Simulation summary

Compound & Symmetry & Case & Theory & Remark & Result \\
\hline
tetragonal Al$_{5}$CoTaTi$_{3}$ & No. 99 & - & GGA-PBEsol & - & near-Fermi-level density of states (DOS, window half-width ≈ 0.4 eV) 0.717 states/eV per atom \\
tetragonal Ga$_{2}$CuTe$_{4}$ & No. 111 & - & HISS & - & near-Fermi-level density of states (DOS, window half-width ≈ 0.4 eV) 0.368 states/eV per atom \\
Ti5MoSe8 & P-1 & close pair & HSE06 hybrid DFT & - & near-Fermi-level density of states (DOS, window half-width ≈ 0.4 eV) 0.397 states/eV per atom \\
orthorhombic Au$_{3}$PdLa$_{2}$Ge$_{4}$ & No. 21 & Cu substituting for Au (Cu$_\text{Au}$) (4-fold site), 1 out of 9 & r2SCAN meta-GGA & - & near-Fermi-level density of states (DOS, window half-width ≈ 0.4 eV) 0.389 states/eV per atom \\
Ta2Rh3 & Fdd2 & neutral O interstitial, 30-atom cell & r2SCAN meta-GGA & - & near-Fermi-level density of states (DOS, window half-width ≈ 0.4 eV) 0.585 states/eV per atom \\
Ba5Sr2Ca5 & C2/m & La substituting for Sr, 1 in 6 & r2SCAN+SOC & - & near-Fermi-level density of states (DOS, window half-width ≈ 0.4 eV) 1.409 states/eV per atom \\
monoclinic ZnRhY$_{6}$ & No. 12 & Ag substituting for Zn (Ag$_\text{Zn}$), 1 out of 4 & vdW-DF-C09 & - & near-Fermi-level density of states (DOS, window half-width ≈ 0.4 eV) 1.293 states/eV per atom \\
Hg2PoTe & P4/mmm & As substituting for Po, 1 in 8 & r2SCAN meta-GGA & - & near-Fermi-level density of states (DOS, window half-width ≈ 0.4 eV) 0.555 states/eV per atom \\
tetragonal Al$_{5}$Co$_{4}$Fe & No. 123 & neutral Co vacancy (V$_\text{Co}$) (site 1 of 2), supercell size: 40 atoms & GGA-PBEsol & - & near-Fermi-level density of states (DOS, window half-width ≈ 0.4 eV) 0.593 states/eV per atom; spin polarization around the Fermi energy -12.30 %; total spin magnetic moment of the cell 0.882 μ_B; maximum local spin moment 0.404 μ_B \\
Pt2Si3 & P63/mmc & Bi substituting for Si (6-fold site), 4.17% Bi & GGA-PBEsol & - & near-Fermi-level density of states (DOS, window half-width ≈ 0.4 eV) 0.314 states/eV per atom \\
trigonal Al$_{4}$Ga$_{2}$N$_{3}$As$_{3}$ & No. 156 & Se substituting for As (Se$_\text{As}$) (next to 1 Al and 3 Ga), 1 out of 9 & r2SCAN meta-GGA & - & near-Fermi-level density of states (DOS, window half-width ≈ 0.4 eV) 0.102 states/eV per atom \\
monoclinic Ru$_{2}$Mo$_{2}$CN & No. 6 & - & HSE06 hybrid DFT & - & near-Fermi-level density of states (DOS, window half-width ≈ 0.4 eV) 0.390 states/eV per atom \\
orthorhombic Ga$_{4}$NiCa & No. 51 & - & HISS & - & near-Fermi-level density of states (DOS, window half-width ≈ 0.4 eV) 0.235 states/eV per atom \\
monoclinic Fe$_{2}$ScYCGe$_{2}$ & No. 8 & - & vdW-DF3-opt1 & - & near-Fermi-level density of states (DOS, window half-width ≈ 0.4 eV) 0.557 states/eV per atom \\
monoclinic PdVTi$_{3}$Si$_{3}$ & No. 6 & neutral Pd vacancy (Vac$_\text{Pd}$), supercell size: 32 atoms & r2SCAN meta-GGA & - & near-Fermi-level density of states (DOS, window half-width ≈ 0.4 eV) 0.732 states/eV per atom \\
W4Mo3 & C2/m & - & TM & - & near-Fermi-level density of states (DOS, window half-width ≈ 0.4 eV) 0.524 states/eV per atom \\
B2 RuAl & Pm-3m & Nb substituting for Al, 1 in 16 & r2SCAN+SOC & - & near-Fermi-level density of states (DOS, window half-width ≈ 0.4 eV) 0.701 states/eV per atom \\
La5PSe4 & I4/mmm & neutral La vacancy (next to 1 P and 5 Se), 30-atom cell & HSE06 hybrid DFT & - & near-Fermi-level density of states (DOS, window half-width ≈ 0.4 eV) 0.360 states/eV per atom \\
rhombohedral Np$_{2}$NSb & No. 166 & C substituting for N (C$_\text{N}$), with 14.3% carbon & GGA-PBEsol & - & near-Fermi-level density of states (DOS, window half-width ≈ 0.4 eV) 2.413 states/eV per atom; spin polarization around the Fermi energy 70.81 %; total spin magnetic moment of the cell 50.66 μ_B; maximum local spin moment 2.851 μ_B \\
monoclinic NiMn$_{2}$Pt$_{6}$Fe$_{3}$ & No. 12 & - & HSE06 hybrid DFT & not the ground state; doubtful: the cell isn't fully relaxed & near-Fermi-level density of states (DOS, window half-width ≈ 0.4 eV) 0.239 states/eV per atom; spin polarization around the Fermi energy -14.28 %; maximum local spin moment 4.330 μ_B; ΔH$_{mix}$ relative to FePt$_{2}$Ni (P4/mmm) and FePt$_{2}$Mn (P4/mmm) 22.77 meV per atom \\
monoclinic GaIn$_{2}$Ag$_{8}$ & No. 12 & - & r2SCAN meta-GGA & - & near-Fermi-level density of states (DOS, window half-width ≈ 0.4 eV) 0.269 states/eV per atom; ΔH$_{mix}$ relative to Ag$_{8}$In$_{3}$ (C2/m) and Ag$_{8}$Ga$_{3}$ (C2/m) 4.640 meV per atom \\
monoclinic HfY$_{2}$CaAs$_{4}$ & No. 10 & Sc substituting for Hf (Sc$_\text{Hf}$), 1 out of 4 & vdW-DF2 & - & near-Fermi-level density of states (DOS, window half-width ≈ 0.4 eV) 0.205 states/eV per atom \\
monoclinic Ga$_{3}$Pt$_{2}$Rh$_{10}$La$_{6}$As$_{9}$ & No. 5 & near configuration & BEEF-vdW & - & near-Fermi-level density of states (DOS, window half-width ≈ 0.4 eV) 0.631 states/eV per atom \\
Zn3GaO4 & I-42m & Pb substituting for Ga, 1 in 4 & r2SCAN meta-GGA & - & near-Fermi-level density of states (DOS, window half-width ≈ 0.4 eV) 0.087 states/eV per atom \\